Formula; Symmetry; Functional; Remark; Result
hexagonal TbIrIn; P-62m; r²SCAN; metallic, and in good metals electrons carry most of the heat; "Pugh's ductility index (B/G) 3.17; vl 3.75 km/s; S-wave velocity VS 1.77 km/s; Debye velocity 1.99 km/s; Debye temp. 214 K; amorphous limit of the lattice thermal conductivity 0.53 W m⁻¹ K⁻¹"
trigonal CaScGa2Al2; P-3m1; r²SCAN; -; "occupation n_3p per Al atom 2.3; centroid of the occupied Al 3p PDOS (EF = 0) -3.38 eV"
monoclinic BaMgMnF7; P21/c; r2SCAN+U; -; volume per atom 13 Å³/atom
monoclinic Y6SbTe5; C2/m; r2SCAN+rVV10; -; "centroid of the occupied Te 5s PDOS (EF = 0) -12.95 eV; occupation n_5p per Te atom 4.5; centroid of the occupied Te 5p PDOS (EF = 0) -4.64 eV"
orthorhombic PrCrB4; Pbam; r²SCAN; -; formation energy -0.5 eV atom⁻¹
triclinic Ba2CuMgSb2F14; P-1; r²SCAN; -; "splitting between the top valence band and the next same-spin band 0.16 eV; absolute energy difference between the majority- and minority-spin VBMs 0.16 eV"
CH4Co2O7P2; C2/c; r2SCAN+rVV10; -; "conduction-band density-of-states effective mass 15 m_e; effective conduction band density of states (300 K) 1.5e+21 cm⁻³; spacing of the two lowest conduction bands in the spin channel of the CBM 0.00 eV; mh* (DOS) 21 m_e; Nv at room temperature 2.5e+21 cm⁻³; splitting between the top valence band and the next same-spin band 0.00 eV"
monoclinic Sr2CaYTe4; P2/m; r2SCAN+rVV10; -; "elastic tensor component C44 39.9 GPa; elastic tensor component C55 39.0 GPa; elastic tensor component C66 28.7 GPa; elastic tensor component C15 -14.8 GPa; elastic tensor component C25 15.5 GPa; elastic tensor component C35 -0.3 GPa"